Computed values

Crystal, Symmetry, System, Method, Remark, Result
Cu₂RhTi, "I4/mmm, No. 139", -, revTPSS, -, density of states within about 0.2 eV of the Fermi level 0.410 states/eV per atom; mean Fermi velocity 3.858 10⁵ m/s
Ba2Fe2OSe2H2, I4/mmm, -, DFT (PBEsol), -, transverse speed of sound in a polycrystal 2.354 km/s; elastic Debye temperature 297.7 K
In₂Si₂O₇ (indium disilicate), "C2/m, No. 12", external pressure of 3 GPa, HSE06 hybrid DFT, -, calculated smallest direct gap 4.953 eV; hole mass (harmonic mean over directions) 1.658 m_e
In₄NSb₃, "Pmm2, No. 25", -, TPSS, -, calculated band gap 0.00 eV
PbC₂O₄ (lead oxalate), "C2/c, No. 15", "biaxially strained by +1.6% in the (010) plane, cell otherwise fixed", r2SCAN+rVV10, doubtful, hole mass (harmonic mean over directions) 1.576 m_e
Hf6RuRh, I4/mmm, -, r2SCAN meta-GGA, -, formation energy -0.40 eV/atom
carbon dioxide-III, "Cmce, No. 64", -, MACE-MPA-0+D3(BJ) (machine-learned potential), -, energy relative to the P42/mnm structure -0.65 meV/atom
ZnHgMgTe₃, "Imm2, No. 44", +3.6% [010]/[001] shear strain, HSE06 hybrid DFT, -, calculated smallest direct gap 1.440 eV; hole mass (harmonic mean over directions) 0.263 m_e; energy relative to the unstrained cell 2.968 meV/atom; shear stress 0.806 GPa
AlSc₂YC, "P4/mmm, No. 123", -, HSE06 hybrid DFT, -, lowest optical phonon at the zone centre (negative if imaginary) 149.9 cm⁻¹
Cd₃Sn₂Se₄Te, "Imm2, No. 44", -, HSE06 hybrid DFT, -, volume 33.5 Å³/atom
HfZr2SiC4, P3m1, -, r2SCAN-L, -, volume 14.8 Å³/atom
ZnAs2F12, P-1, at 6 GPa, optB88-vdW, doubtful, hole mass (harmonic mean over directions) 3.849 m_e
IrRu₂Ti₃, "I4/mmm, No. 139", ordered I4/mmm structure with 67% unlike-atom pairs, r2SCAN meta-GGA, -, volume 14.6 Å³/atom
GaScB₂O₆, "R3̄, No. 148", -, r2SCAN meta-GGA, -, mean electron effective mass 1.84 m_e
Ga₄InP₂As₃, "Imm2, No. 44", -, DFT (PBEsol), -, mean electron effective mass 0.04 m_e
Pt₅Ge, "C2/m, No. 12", -, PET-MAD-S 1.6 (machine-learned potential), -, formation energy -0.13 eV/atom